{"formula": "MgTaZn6", "sg": "Fm-3m", "case": "(331) surface", "xc": "DFT-r2SCAN", "E_surf [J m⁻²]": 1.56}
{"formula": "YbIr2Ge2", "sg": "P4/nmm", "case": "(103) surface", "xc": "DFT-r2SCAN", "E_surf [J m⁻²]": 1.39}